1. Y2Ir2Cu (C2/c): r2SCAN meta-GGA Y 4d partial density of states at the Fermi level per eV per Y atom 0.38, Ir 5d partial density of states at the Fermi level per eV per Ir atom 0.38, Cu 3d partial density of states at the Fermi level per eV per Cu atom 0.16
2. LaPd₂Ge (Pnma): r2SCAN meta-GGA La 5d partial density of states at the Fermi level per eV per La atom 0.51, La 4f partial density of states at the Fermi level per eV per La atom 0.057, Pd 4d partial density of states at the Fermi level per eV per Pd atom 0.19, Ge 4s partial density of states at the Fermi level per eV per Ge atom 0.020, Ge 4p partial density of states at the Fermi level per eV per Ge atom 0.45
3. Cu₅Au₃Zn₃ (Cm): r2SCAN meta-GGA Cu 3d partial density of states at the Fermi level per eV per Cu atom 0.084, Au 5d partial density of states at the Fermi level per eV per Au atom 0.064, Zn 3d partial density of states at the Fermi level per eV per Zn atom 0.007
4. Ba₄Pd₂O (I4/mmm): r2SCAN meta-GGA Ba 5d partial density of states at the Fermi level per eV per Ba atom 0.70, Pd 4d partial density of states at the Fermi level per eV per Pd atom 0.11, O 2p partial density of states at the Fermi level per eV per O atom 0.047
5. NiPtZn (Amm2): r2SCAN meta-GGA Ni 3d partial density of states at the Fermi level per eV per Ni atom 0.81, Pt 5d partial density of states at the Fermi level per eV per Pt atom 0.33, Zn 3d partial density of states at the Fermi level per eV per Zn atom 0.011
6. CuSe2 (C2/m): r2SCAN meta-GGA Cu 3d partial density of states at the Fermi level per eV per Cu atom 0.37, Se 4p partial density of states at the Fermi level per eV per Se atom 0.51
7. Sr₂SeBr₂F (Ibam): r2SCAN+rVV10 Sr 4d partial density of states at the Fermi level per eV per Sr atom 0.043, Se 4p partial density of states at the Fermi level per eV per Se atom 0.91, Br 4p partial density of states at the Fermi level per eV per Br atom 0.008, F 2p partial density of states at the Fermi level per eV per F atom 0.002
8. ScPdGe (Pnma): r2SCAN meta-GGA Sc 3d partial density of states at the Fermi level per eV per Sc atom 0.72, Pd 4d partial density of states at the Fermi level per eV per Pd atom 0.33, Ge 4s partial density of states at the Fermi level per eV per Ge atom 0.019, Ge 4p partial density of states at the Fermi level per eV per Ge atom 0.49
9. AlTa₄S₈ (P6₃/mmc): r2SCAN meta-GGA Al 3p partial density of states at the Fermi level per eV per Al atom 0.023, Ta 5d partial density of states at the Fermi level per eV per Ta atom 0.60, S 3p partial density of states at the Fermi level per eV per S atom 0.072
10. LuScNi₄ (F4̄3m): r2SCAN meta-GGA Lu 5d partial density of states at the Fermi level per eV per Lu atom 0.44, Lu 4f partial density of states at the Fermi level per eV per Lu atom 0.004, Sc 3d partial density of states at the Fermi level per eV per Sc atom 0.40, Ni 3d partial density of states at the Fermi level per eV per Ni atom 0.47
11. MnCu₄In (P6₃mc): r2SCAN meta-GGA Mn 3d partial density of states at the Fermi level per eV per Mn atom 0.20, Cu 3d partial density of states at the Fermi level per eV per Cu atom 0.079, In 5s partial density of states at the Fermi level per eV per In atom 0.052, In 5p partial density of states at the Fermi level per eV per In atom 0.48
12. MgWB₄ (P6/mmm): r2SCAN meta-GGA W 5d partial density of states at the Fermi level per eV per W atom 0.40, B 2p partial density of states at the Fermi level per eV per B atom 0.083
13. Rh₅Pt₆Cu (Immm): r2SCAN meta-GGA Rh 4d partial density of states at the Fermi level per eV per Rh atom 1.74, Pt 5d partial density of states at the Fermi level per eV per Pt atom 1.03, Cu 3d partial density of states at the Fermi level per eV per Cu atom 0.36
14. BaSrMgTaO₆ (F4̄3m): r2SCAN meta-GGA Ba 5d partial density of states at the Fermi level per eV per Ba atom 0.028, Sr 4d partial density of states at the Fermi level per eV per Sr atom 0.044, Ta 5d partial density of states at the Fermi level per eV per Ta atom 0.013, O 2p partial density of states at the Fermi level per eV per O atom 0.65
15. Ca₂RhSn₆ (Amm2): r2SCAN meta-GGA Ca 3d partial density of states at the Fermi level per eV per Ca atom 0.39, Rh 4d partial density of states at the Fermi level per eV per Rh atom 0.74, Sn 5s partial density of states at the Fermi level per eV per Sn atom 0.038, Sn 5p partial density of states at the Fermi level per eV per Sn atom 0.45
16. SrCu2AgSb2 (P-3m1): r2SCAN meta-GGA Sr 4d partial density of states at the Fermi level per eV per Sr atom 0.34, Cu 3d partial density of states at the Fermi level per eV per Cu atom 0.23, Ag 4d partial density of states at the Fermi level per eV per Ag atom 0.13, Sb 5s partial density of states at the Fermi level per eV per Sb atom 0.017, Sb 5p partial density of states at the Fermi level per eV per Sb atom 0.88